CuSn₂SeS₃ (space group R3̄m) was studied in PBEsol, where its lattice parameter a equals 7.534 Å and its lattice parameter c equals 18.48 Å. O substituting for P (site 1 of 4) in orthorhombic SiP2 (space group Pnma) (1 in 32) was studied in r2SCAN+D3(BJ), where its lattice parameter a equals 10.02 Å, its unit-cell edge length b equals 3.415 Å, its lattice parameter c equals 13.94 Å, its mean distance between the dopant and its 3 nearest neighbours equals 1.865 Å and its change in average atomic volume equals -2.097 %. Within PBEsol, L12 TaRh₃ is found to have a lattice parameter a of 3.846 Å. As measured, it has a = 3.86 Å (L1_2). Within PBEsol, Gd at the Nb position in CuAu-type NbIr (substitution level 1/16) is found to have a lattice parameter a of 2.862 Å, a lattice parameter c of 3.853 Å, a mean distance between the dopant and its 12 nearest neighbours of 2.907 Å and a change in average atomic volume of 1.481 %. Mg at the Zn position (next to 4 Sc, 3 Zn and 4 Zr) in Sc₂Zr₃Zn₂ (space group R3m) (substitution level 1/8) was studied in r2SCAN, where its lattice parameter a equals 4.848 Å, its lattice parameter c equals 21.65 Å, its mean distance between the dopant and its 11 nearest neighbours equals 3.061 Å and its change in average atomic volume equals 1.314 %. Within r2SCAN, Ti₆Ru₅Ir (space group Immm) is found to have a lattice parameter a of 4.340 Å, a unit-cell edge length b of 6.141 Å and a lattice parameter c of 13.02 Å. Within r2SCAN, Au3Ag6In2 (space group C2/m) is found to have a lattice parameter a of 9.091 Å, a unit-cell edge length b of 4.250 Å, a lattice parameter c of 10.74 Å, a mass per unit volume of 12.27 g/cm³, a mean distance to the closest neighbouring atom of 2.885 Å and a conventional unit cell angle β of 106.7 degrees. Within r2SCAN, Ag₂In (space group Cmcm) is found to have a lattice parameter a of 8.961 Å, a unit-cell edge length b of 5.254 Å, a lattice parameter c of 4.822 Å, a mass per unit volume of 9.671 g/cm³, a mean distance to the closest neighbouring atom of 2.930 Å and a shortest interatomic distance of 2.920 Å. Within PBEsol, Br substituting for Cl (site 1 of 2) in RbICl6 (space group C2/m) (1 in 24) (remark: doubtful: the cells may differ in a second way, such as a distortion that only some of them made, so their differences needn't come from the stated change) is found to have a lattice parameter a of 9.814 Å, a unit-cell edge length b of 8.242 Å, a lattice parameter c of 8.021 Å and a change in average atomic volume of 3.182 %. Zr at the W position in MgWRh₂ (space group P4/mmm) (substitution level 1/8) was studied in r2SCAN, where its lattice parameter a equals 2.919 Å, its lattice parameter c equals 7.016 Å, its mean distance between the dopant and its 12 nearest neighbours equals 2.835 Å and its change in average atomic volume equals 1.256 %. Within r2SCAN, Sb at the Mn position in Na₂PbMnCl₆ (space group R3) (substitution level 1/4) is found to have a lattice parameter a of 6.939 Å, a lattice parameter c of 19.02 Å, a mean distance between the dopant and its 6 nearest neighbours of 2.818 Å and a change in average atomic volume of 2.661 %. Within r2SCAN, HfPd5Cu2 (space group I4/mmm) is found to have a lattice parameter a of 4.047 Å, a lattice parameter c of 14.19 Å, a mass per unit volume of 11.97 g/cm³, a mean distance to the closest neighbouring atom of 2.643 Å and a shortest interatomic distance of 2.596 Å. Cd at the Al position in Ga₆AlAs₅Sb₂ (space group R3m) (substitution level 1/4) was studied in r2SCAN, where its lattice parameter a equals 4.101 Å, its lattice parameter c equals 71.01 Å, its mean distance between the dopant and its 4 nearest neighbours equals 2.716 Å and its change in average atomic volume equals 0.252 %. Ti₆MoCu (space group I4/mmm) was studied in r2SCAN, where its lattice parameter a equals 4.321 Å, its lattice parameter c equals 13.77 Å, its mass per unit volume equals 5.772 g/cm³, its mean distance to the closest neighbouring atom equals 2.707 Å and its shortest interatomic distance equals 2.672 Å. Cu2ZnO3 (space group Pmmn) was studied in r2SCAN, where its lattice parameter a equals 3.940 Å, its unit-cell edge length b equals 9.477 Å, its lattice parameter c equals 3.265 Å, its mass per unit volume equals 6.550 g/cm³, its mean distance to the closest neighbouring atom equals 1.935 Å and its shortest interatomic distance equals 1.902 Å. ordered Sn₀.₂₅Ge₀.₇₅Se₀.₂₅Te₀.₇₅ (space group R3m) was studied in r2SCAN, where its lattice parameter a equals 4.192 Å and its lattice parameter c equals 44.07 Å. Be at the Co position in L12 TaCo₃ (substitution level 1/24) was studied in r2SCAN, where its lattice parameter a equals 3.598 Å, its mean distance between the dopant and its 12 nearest neighbours equals 2.539 Å and its change in average atomic volume equals -0.224 %. Cl substituting for S (site 2 of 3) in Mo3ReS6Te2 (space group Pmm2) (16.7% Cl) was studied in r2SCAN+D3(BJ), where its lattice parameter a equals 3.217 Å, its unit-cell edge length b equals 12.93 Å, its lattice parameter c equals 5.735 Å, its mean distance between the dopant and its 3 nearest neighbours equals 2.549 Å and its change in average atomic volume equals 1.138 %. Zr₅AlC₂ (space group P6̄m2) was studied in r2SCAN, where its lattice parameter a equals 3.305 Å and its lattice parameter c equals 15.31 Å. Within r2SCAN, an ultrathin sheet of ordered Hf₀.₆Zr₀.₂Ti₀.₂Se₂ is found to have a lattice parameter a of 3.747 Å, a unit-cell edge length b of 16.31 Å and a thickness t measured between outermost atomic centres of 3.170 Å. Within r2SCAN, Sn4Ge4BSi15 (space group Cm) is found to have a lattice parameter a of 13.60 Å, a unit-cell edge length b of 7.841 Å and a lattice parameter c of 11.97 Å. Zn at the Mg position (site 3 of 3) in Mg₅Y₃ (space group Cmmm) (substitution level 1/20) was studied in r2SCAN, where its lattice parameter a equals 7.651 Å, its unit-cell edge length b equals 10.53 Å, its lattice parameter c equals 5.193 Å, its mean distance between the dopant and its 14 nearest neighbours equals 3.424 Å and its change in average atomic volume equals -1.343 %. Within r2SCAN, Ga substituting for In in CuInTe2 (space group I-42d) (1 in 8) is found to have a lattice parameter a of 6.212 Å, a lattice parameter c of 12.42 Å, a mean distance between the dopant and its 4 nearest neighbours of 2.681 Å and a change in average atomic volume of -1.235 %. Within r2SCAN, Ti at the Mo position in A15 Mo₃Pt (substitution level 1/24) is found to have a lattice parameter a of 4.987 Å, a mean distance between the dopant and its 14 nearest neighbours of 2.903 Å and a change in average atomic volume of 0.124 %.